Simulation summary

intermetallic V4MoMn5 (P4/mmm) / r²SCAN+rVV10 (remark: doubtful: it includes the strain energy of another functional's geometry) / ΔHf -0.10 eV atom⁻¹